Simulation summary

With r2SCAN+rVV10, we obtain for a shorted capacitor of (0001)-oriented wurtzite-type Al0.67Sc0.33N with (001)-oriented, SrO-terminated SrRuO3 electrodes (8 cation planes thick, ordered alloy with zigzag chains of the rarer cation, cubic perovskite SrRuO3 strained to fit the film, abrupt single-domain model, polarity named as it started, at the interface that the polarization points away from) (remark: not checked against measurements; the electrode is strained by up to 6.2%; the film didn't stay uniform, so its phase and any polarization are only the starting ones; an electrode reconstructed) an areal density of contacts from the film's Al to the electrode's Sr of 8.4 per nm², a shortest length of contacts from the film's Al to the electrode's Sr of 3.02 Å, a mean length of contacts from the film's Al to the electrode's Sr of 3.36 Å, an areal density of contacts from the film's Sc to the electrode's Sr of 8.4 per nm², a shortest length of contacts from the film's Sc to the electrode's Sr of 3.02 Å and a mean length of contacts from the film's Sc to the electrode's Sr of 3.43 Å.